Computed values

Within r2SCAN ΔSCF, the nearest metal to an H on metal at an O vacancy holding one H (charge -1; with two electrons trapped on metals) in In-Ga-Zn oxide (amorphous, 4:2:3 metal atomic ratio) (remark: not checked against measurements; a learned potential made the glass; most sites may ionize in a larger cell; most sites are probably less stable than at charge +1) is found to have a Zn 2p ΔBE spread (1σ over the 8 selected sites that are Zn) of 0.18 eV.

Within HSE06 ΔSCF on r2SCAN geometries, the metal atom (of those within 4 Å) whose 1s level changes most at an O vacancy (charge +2) in a-InGaZnO4 cooled at a rate of 270 × 10¹² K/s (remark: not checked against measurements; a learned potential made the glass; some sites include a lasting rearrangement of the glass) is found to have a Zn 2p ΔBE spread (1σ over the 12 selected sites that are Zn) of 0.37 eV.

Within r2SCAN ΔSCF, the metal atom (of those within 4 Å) whose 1s level changes most at interstitial H (charge +1) in a-InZnO (In:Zn = 1:1) (remark: not checked against measurements; a learned potential made the glass; some sites aren't minima in HSE06; some sites include a lasting rearrangement of the glass) is found to have a Zn 2p ΔBE spread (1σ over the 14 selected sites that are Zn) of 0.31 eV.